Computed values

r2SCAN+rVV10 predicts that a single Rh adatom at an A step (with a square microfacet) of Ir(111) (remark: this method missed its lab check on barriers) has a hopping barrier on the upper terrace of 0.211 eV, a hopping barrier along the step's foot of 0.983 eV, a barrier for descending the step by a hop, from its upper edge of 0.544 eV, a Ehrlich-Schwoebel barrier by a hop (descent saddle less terrace saddle) of 0.077 eV, a barrier for descending the step by exchange, from its upper edge of 0.752 eV and a Ehrlich-Schwoebel barrier by exchange (descent saddle less terrace saddle) of 0.284 eV.
r2SCAN+rVV10 predicts that a single Mo adatom at a close-packed Mo(110) step with Cu occupying half of the edge sites in alternation (remark: this method missed its lab check on barriers; the adatom is metastable, as it's lower once it enters or rearranges the surface; the slab's magnetism may be an artefact; the added element's arrangement is assumed) has a hopping barrier on the upper terrace of 0.635 eV, a hopping barrier along the step's foot of 0.685 eV, a barrier for descending the step by a hop, from its upper edge of 1.700 eV, a Ehrlich-Schwoebel barrier by a hop (descent saddle less terrace saddle) of 1.634 eV, a barrier for descending the step by exchange, from its upper edge of 0.259 eV and a Ehrlich-Schwoebel barrier by exchange (descent saddle less terrace saddle) of 0.193 eV.
GGA-PBEsol predicts that an isolated Cu adatom at an Ni-alloyed B-type step edge on Cu(111) (Ni in alternate edge sites) (remark: the same calculation in r2SCAN+rVV10 missed its lab check on barriers; the added element's arrangement is assumed) has a hopping barrier on the upper terrace of 0.074 eV, a hopping barrier along the step's foot of 0.430 eV, a barrier for descending the step by a hop, from its upper edge of 0.500 eV, a Ehrlich-Schwoebel barrier by a hop (descent saddle less terrace saddle) of 0.309 eV, a barrier for descending the step by exchange, from its upper edge of 0.311 eV and a Ehrlich-Schwoebel barrier by exchange (descent saddle less terrace saddle) of 0.120 eV.